DFT results

bcc W Σ3 (111)[1-10] symmetric tilt GB with Co at the boundary, interstitial, 2.87 solute atoms per nm²; PBEsol + SOC + Landauer transport (remark: the same calculation in r2SCAN missed its lab check on pure metals' clean boundaries; may not be converged); RA_doped − RA_clean -0.27 fΩ m²; ASR (area-specific resistance) 1.17 fΩ m²; electron reflection coefficient R (mean) 48.2 %; area-normalised Landauer conductance, G/A 0.4107 ×10¹⁵ S/m²
clean In2O3(111) slab with the bixbyite structure, reaction In* + GaCl3(g) → [1 Ga in In's place]* + InCl3(g) at a top In atom (originally bonded to 5 O), 1.78 nm² cell; ωB97M-V//r2SCAN+rVV10 (remark: not checked against measurements); reaction energy of the conversion 0.24 eV
a-InGaZnO (In:Ga:Zn = 4:2:3), O atom (bonded to 3 In and 1 Zn; 2.65 Å from the defect) at interstitial H (charge -1; as H on metal; nearest metals Ga at 1.6 Å, Zn at 2.0 Å, In at 2.7 Å, Zn at 3.0 Å and Zn at 3.3 Å); DFT-r2SCAN (remark: not checked against measurements; a learned potential made the glass; usually not the lowest form at this charge; without the cell's charged background, about 0.2 eV higher per unit of positive charge; with the core hole its sign may differ); O 1s binding energy shift without final-state effects, relative to the O average in the defect-free film -0.47 eV; initial-state O 1s core-level binding energy shift relative to the same atom in the defect-free structure -0.17 eV
180° DW on (10-10) in wurtzite-type Al0.667Gd0.333N, the zigzag inversion boundary IDB*, one random arrangement of 216 sites; PBEsol on r2SCAN+rVV10 geometries (remark: not checked against measurements; the walls aren't all flat); σDW 98 mJ/m²; mean ΔEDW,mig (flat wall, single step) 342 mJ/m²